Calculated properties

## Ge3 Hf3 Zr2 (space group P6_3/mcm), In-for-Ge substitution (In_Ge), 1 in 12
r²SCAN results
density of states within about 0.4 eV of the Fermi energy: 0.475 states/eV per atom

## Hf2ZrTiSi8 (space group C222), neutral Zr-on-Hf antisite, 24-atom cell
r²SCAN results
density of states within about 0.4 eV of the Fermi energy: 0.321 states/eV per atom

## Ge5 Sn2 (space group P-1)
optB86b-vdW results
density of states within about 0.4 eV of the Fermi energy: 0.086 states/eV per atom

## L12 TiAl3 (space group Pm-3m), Zr-for-Ti substitution (Zr_Ti), 1 in 8
GGA-PBEsol results
density of states within about 0.4 eV of the Fermi energy: 0.540 states/eV per atom

## Cu3 S4 Sb1 (space group P-43m), As-for-S substitution (As_S), 25% As
AM05 results
density of states within about 0.4 eV of the Fermi energy: 0.432 states/eV per atom

## Nb1 S8 Ta1 W2 (space group P3m1), neutral W monovacancy (V_W) (site 1 of 2), 36-atom cell
rVV10 results
density of states within about 0.4 eV of the Fermi energy: 0.420 states/eV per atom

## SrHf2N3 (space group C2/m)
SG4 results
density of states within about 0.4 eV of the Fermi energy: 0.254 states/eV per atom

## CdI2-type ZrTe2, Cu-for-Zr substitution (Cu_Zr), 1 in 9
LDA results
density of states within about 0.4 eV of the Fermi energy: 0.400 states/eV per atom

## Au1 Mg4 Sc5 (space group P4/mmm)
SOGGA results
density of states within about 0.4 eV of the Fermi energy: 1.062 states/eV per atom

## S3 Se1 Sn1 V1 (space group Ima2)
GGA-PBEsol results
density of states within about 0.4 eV of the Fermi energy: 0.513 states/eV per atom
DOS spin polarization near E_F: 29.58 %
highest spin magnetic moment among all atomic sites: 0.769 μ_B

## Sn1 Ti2 (space group P6_3/mmc)
r²SCAN results
density of states within about 0.4 eV of the Fermi energy: 0.782 states/eV per atom

## Sr2ScTiO6 (space group C2/m)
GGA-PBEsol results
density of states within about 0.4 eV of the Fermi energy: 0.620 states/eV per atom
DOS spin polarization near E_F: -27.88 %
highest spin magnetic moment among all atomic sites: 0.148 μ_B